SnSSe (Se-Sn-S from the bottom) on ZrSe₂ bilayer in AbC AbC stacking, stacking listed bottom to top, anions in uppercase, layers strained to a common in-plane lattice constant by optB86b-vdW (remark: not checked against measurements) => electrostatic potential step (vacuum above minus below) -333.1 mV, interlayer shear mode of rigid layers 17.1 cm-1, interlayer breathing mode of rigid layers 31.8 cm-1
the aqueous cleavage of the Ge-O bond of Ge(OGeH3)2(OH)-OGeH3 (a cluster model of GeO2) by water, 3 further explicit waters, in pure water, associative path by B3LYP-D4/C-PCM (remark: this method missed its lab check) => Gibbs energy rise at 25 °C (between the two points that set ωB97M-V's barrier) 66.5 kJ/mol
amorphous HfO2 with 6.7 OH per nm², then modified (OH replaced by Cl: 3.3 per nm²), recoil ejection of HfCl from the surface, kick along the outward normal to the group HfCl as a whole with ligands that it shared with its neighbours, which has 5 Hf-O, 1 Hf-Cl and 1 Cl-Hf bonds to the surface and whose Hf lies 3.39 Å below the highest atom, 1.19 nm² cell at 0 K by r2SCAN molecular dynamics (remark: not checked against measurements; may be off, as the trajectory didn't conserve energy well; it passes close to another atom; a learned potential made the glass; the threshold for a recoil of one of its atoms alone could be quite different) => threshold recoil energy (at which the Hf leaves as HfCl2(OH)2) 13.9 eV
zinc-blende ZnS (F4̄3m), zinc-site silver paired with a zinc vacancy defect (Ag(Zn)–Vac(Zn)), minimum-energy configuration at every charge state by hybrid DFT (HSE06) (remark: the pair may not be bound; not checked against measurements) => transition level above the valence band top at a hydrostatic volume change of -1.5% (-2/-3) 1.904 eV, transition level above the valence band top at a hydrostatic volume change of +1.5% (-2/-3) 1.884 eV, transition level above the valence band top at -2% biaxial strain in the (001) plane in the most favourable orientation (-2/-3) 1.892 eV, transition level above the valence band top at +2% biaxial strain in the (001) plane in the most favourable orientation (-2/-3) 1.803 eV, transition level above the valence band top at -1% strain under uniaxial stress along [110] in the most favourable orientation (-2/-3) 1.885 eV, transition level above the valence band top at +1% strain under uniaxial stress along [110] in the most favourable orientation (-2/-3) 1.871 eV
HfOF₂ in the amorphous phase, reaction Hf* + 4 F* + 3 HCOOH(g) → Hf vacancy + HfF(HCOO)3(g) + 3 HF(g) at a top Hf atom (originally bonded to 6 F), A = 1.39 nm² per surface cell by ωB97M-V//r2SCAN+rVV10 (remark: r2SCAN+rVV10 missed its lab check on which materials etch; one site of one small amorphous model) => overall reaction energy per atom removed 3.36 eV
reaction Mo(CH2CHCH2)Cp(CO)2(g) + 23/3 O3(g) → Mo(s) + 10 CO2(g) + 5 H2O(g) by RPBE//rev-vdW-DF2 (remark: this method missed its lab check, putting depositions too far uphill) => electronic reaction energy -59.17 eV, reaction free energy with each gas at 1 bar (200 °C) -62.85 eV, reaction free energy with each gas at 1 bar (300 °C) -63.69 eV, reaction free energy with each gas at 1 bar (400 °C) -64.52 eV
bare (111)-oriented aluminum surface, ordered monolayer of the alkyne C14H26 (R-C≡CH → RCC* + ½ H2, R = dodecyl), coverage 4.84 molecules nm⁻², 1 per surface cell by rev-vdW-DF2 (remark: this kind of calculation missed its lab check) => monolayer thickness (from the uncoated surface's top atom to the molecules', not counting H) 14.9 Å
pre-reaction complex of the gas-phase silylation WOF₄ + SiH₂Cl₂ → WO(SiHCl₂)F₃ + HF, singlet state by ωB97X-D3(BJ) => entropy at 298 K and 1 bar relative to the separated reactants -147.0 J/(mol K), W-Cl distance (additional bond between the two reactants) 2.89 Å, W-Cl Mayer bond order (additional bond between the two reactants) 0.22, total Hirshfeld charge on the first reactant's atoms -0.12 e
θ-Al₂O₃, aluminum-site magnesium paired with interstitial hydrogen (Mg(Al)–Hᵢ), charge -1, spin 1/2, on the Al site with 6 O at a mean 1.93 Å, about C1 symmetry, nucleus: O with 3 Al at 1.78 to 1.87 Å, 2.25 Å from the atom with the most spin by r2SCAN on HSE06 geometries (remark: this charge is never the stable one) => quadrupole coupling eQVzz/h of ¹⁷O 2.83 MHz, net spin on the atom (in its Voronoi cell) 0.039 electrons
amorphous InGaZnO_x (In/Ga/Zn molar ratio 2/1/3), In atom (bonded to 6 O; 3.30 Å from the defect) at interstitial H (charge -1; as H on metal; nearest metals Ga at 1.6 Å, In at 1.9 Å, Zn at 2.7 Å, Zn at 3.0 Å and Ga at 3.2 Å) by DFT (r2SCAN) (remark: such values missed their lab check, which had only other elements; a learned potential made the glass; usually not the lowest form at this charge) => quadrupole coupling C_Q of ¹¹⁵In 228 MHz, field-gradient asymmetry η 0.24
diamond cubic Si (Fd-3m), Au on Si's site next to interstitial Cr, in its lowest form at each charge by hybrid DFT (HSE06) => change in formation energy at a hydrostatic volume change of -1.5% (charge 0) 94 meV, change in formation energy at a hydrostatic volume change of +1.5% (charge 0) -93 meV, change in formation energy at -2% biaxial strain in the (001) plane in the most favourable orientation (charge 0) 122 meV, change in formation energy at +2% biaxial strain in the (001) plane in the most favourable orientation (charge 0) -177 meV, change in formation energy at -1% strain under uniaxial stress along [110] in the most favourable orientation (charge 0) -1 meV, change in formation energy at +1% strain under uniaxial stress along [110] in the most favourable orientation (charge 0) -75 meV
reconstructed amorphous SiO₂ with F, one impact of a neutral 25 eV Ar atom, incident along the normal, aimed at a point 0.1 Å from the highest atom, which is F, on a line that passes 0.10 Å from F 0.8 Å above the top and 1.02 Å from Si 0.4 Å below the top, slab at 0 K, depths below the host's highest atom, negative above it by r2SCAN molecular dynamics (remark: the total energy wasn't well conserved; one trajectory, not a mean; a learned potential made the glass) => kinetic energy of the projectile (at 1.2 fs) 25.00 eV, kinetic energy of the projectile (at 7.1 fs) 24.85 eV, kinetic energy of the projectile (at 13.1 fs) 22.76 eV, kinetic energy of the projectile (at 20 fs) 10.24 eV, kinetic energy of the projectile (at 41.5 fs) 0.71 eV, kinetic energy of the projectile (at 74.8 fs) 0.69 eV
In dangling bond (back-bonded to two As and one O) near the Al₂O₃/In-terminated InAs(001) interface, 0.7 Å into the InAs from interface 2, the lower cation-terminated (001) face of InAs against Al2O3, total charge +1, reaction: In-H + H in a bond of the channel → bare In + H2 by hybrid DFT (HSE06) (remark: one path at one site in one model; not checked against measurements) => energy of the initial state relative to the neutral dangling bond alone, H2 in the gas and a hole at the valence edge of InAs 0.18 eV, energy of the transition state relative to the neutral dangling bond alone, H2 in the gas and a hole at the valence edge of InAs 0.86 eV, energy of the final state relative to the neutral dangling bond alone, H2 in the gas and a hole at the valence edge of InAs -0.63 eV
bare (111)-oriented rhodium surface, ordered monolayer of the carboxylic acid C9H18O2 (R-COOH → RCOO* + ½ H2, R = octyl), coverage 4.02 molecules nm⁻², 1 per surface cell by rev-vdW-DF2 (remark: this kind of calculation missed its lab check) => monolayer thickness (from the uncoated surface's top atom to the molecules', not counting H) 10.0 Å
amorphous InGaZnO_x (In/Ga/Zn molar ratio 4/2/3), O atom (bonded to 4 In; 3.74 Å from the defect) at an O vacancy with one H 3.4 Å away (charge -1; as H on metal; the missing O was bonded to 1 In, 1 Ga and 2 Zn; the metals nearest to the vacant site are In at 1.4 Å, In at 2.1 Å, In at 2.1 Å, Zn at 3.0 Å and Ga at 3.4 Å) by DFT (r2SCAN) (remark: not checked against measurements; a learned potential made the glass; metals trap two of the electrons, and in HSE06 such forms are almost never as stable as charge +1; without the cell's charged background, about 0.2 eV higher per unit of positive charge; with the core hole its sign may differ) => initial-state O 1s binding-energy shift (relative to its element's mean in the defect-free film) 0.48 eV, initial-state O 1s binding-energy shift (relative to the same atom without the defect) -0.12 eV
monoclinic ZrO₂ (P2₁/c), oxygen-site fluorine paired with zirconium-site silicon (F(O)–Si(Zr)), charge 0, spin 1/2, on the O site with 4 Zr at a mean 2.21 Å, about C1 symmetry, nucleus: O with 1 Si at 1.68 Å and 2 Zr at 2.15 Å, 1.68 Å from the atom with the most spin by r2SCAN on HSE06 geometries (remark: this charge is never the stable one; in a test radical the isotropic part was over 25% off the all-electron value) => isotropic ¹⁷O hyperfine coupling a -29.6 MHz, axial ¹⁷O hyperfine coupling b (A∥ = a + 2b) -7.79 MHz
gas-phase insertion pathway from RuCl₄ + SiF₂ to Ru(SiClF₂)Cl₃ by ωB97X-D3(BJ) (remark: a ground state's spin is unsure) => Ru-Cl distance (reacting bond in the first reactant) 2.16 Å, Ru-Cl Mayer bond order (reacting bond in the first reactant) 1.10, Hirshfeld charge on the Ru in the first reactant 0.51 e
gaseous InMe2(CH2Ph), name: (benzyl)dimethylindium by binary-encounter-Bethe (BEB) theory on G0W0 levels//ωB97X-D3(BJ) (remark: not checked against measurements) => electron-impact ionization rate coefficient (Maxwellian electrons, kT = 2 eV) 1.2e-15 m³/s, electron-impact ionization rate coefficient (Maxwellian electrons, kT = 3 eV) 7.9e-15 m³/s, electron-impact ionization rate coefficient (Maxwellian electrons, kT = 5 eV) 4.5e-14 m³/s, electron-impact ionization rate coefficient (Maxwellian electrons, kT = 10 eV) 2.1e-13 m³/s
beta-Ga2O3 (C2/m), S on O's site next to interstitial H, on the O site with 3 Ga neighbours at a mean 1.91 Å, net spin 0 μB at charge +3 and 1 μB at charge +2 by DFT (r2SCAN) (remark: one charge is never the lowest (negative U); the pair isn't bound at some charges; one vibration describes it poorly; the host also self-traps holes; from an extrapolated curve; such barriers missed their lab check, and real ones can be far lower) => Marcus capture barrier (hole capture at charge +2) 0.27 eV
amorphous InGaZnO_x (In/Ga/Zn molar ratio 3/1/1), O atom (bonded to 2 In and 1 Ga; 3.08 Å from the defect) at an O vacancy with one H 2.9 Å away (charge -1; as H on metal; the missing O was bonded to 2 In, 1 Ga and 1 Zn; the metals nearest to the vacant site are Ga at 1.4 Å, In at 2.0 Å, In at 2.2 Å, Zn at 2.4 Å and Ga at 3.2 Å) by DFT (r2SCAN) (remark: not checked against measurements; a learned potential made the glass; the structure isn't a minimum in HSE06; it may ionize in a larger cell; metals trap two of the electrons, and in HSE06 such forms are almost never as stable as charge +1; without the cell's charged background, about 0.2 eV higher per unit of positive charge; with the core hole its sign may differ) => initial-state O 1s binding-energy shift (relative to its element's mean in the defect-free film) -0.07 eV, initial-state O 1s binding-energy shift (relative to the same atom without the defect) 0.00 eV
La + Pb system (two neutral atoms in free space), lowest potential curve found, separated-atom asymptote set to zero by scalar-relativistic PBE0 (remark: not checked against measurements) => interaction energy (0.4 Å apart) 9607.4 eV, interaction energy (0.45 Å apart) 6762.4 eV, interaction energy (0.5 Å apart) 4912.5 eV, interaction energy (0.6 Å apart) 2706.4 eV, interaction energy (0.7 Å apart) 1569.5 eV, interaction energy (0.8 Å apart) 959.7 eV
beta-Si₃N₄ (P6₃/m), silicon-site carbon paired with silicon-site germanium (C(Si)–Ge(Si)), charge +1, spin 1/2, about C1 symmetry, nucleus: Ge with 4 N at 1.80 to 1.90 Å, part of the defect, 3.34 Å from the atom with the most spin by hybrid DFT (HSE06) (remark: the isotropic part lacks core polarization) => isotropic ⁷³Ge hyperfine coupling a 1.47 MHz, axial ⁷³Ge hyperfine coupling b (A∥ = a + 2b) -0.10 MHz
HfZrO4 (Pc), Sb on Hf's site, polar orthorhombic phase, Hf and Zr in alternate (001) planes, charge 0, spin 1/2, about C1 symmetry, nucleus: O with 1 Sb at 2.04 Å, 1 Hf at 2.13 Å and 1 Zr at 2.17 Å, 2.04 Å from the atom with the most spin by hybrid DFT (HSE06) (remark: this charge is never the stable one) => isotropic ¹⁷O hyperfine coupling a -87.1 MHz, axial ¹⁷O hyperfine coupling b (A∥ = a + 2b) -21.6 MHz, quadrupole coupling eQVzz/h of ¹⁷O -4.50 MHz, field-gradient asymmetry η 0.69, net spin on the atom (in its Voronoi cell) 0.129 electrons, net s spin on the atom (in its PAW sphere) 0.011 electrons
Be-doped InSb (F-43m, 9.0×10²⁰ cm⁻³, 6.25% of In sites substituted), neutral dopants in a periodic supercell, lattice constants fixed at the undoped r2SCAN+rVV10 values, without SOC by DFT (r2SCAN) (remark: the same calculation in HSE06 missed its lab check) => rise of the absorption edge 0.663 eV, optical effective mass of the holes 0.413 m_e, unscreened plasma energy 1.73 eV